1. (100)-oriented Ba3Hf2O7 surface in I4/mmm, #139: DFT (r2SCAN) adsorption energy of N2 calculated with this run's functional -0.24 eV, adsorption energy of NH3 calculated with this run's functional -0.94 eV, ΔEad(N2) − ΔEad(NH3) (XC functional of this calculation) 0.70 eV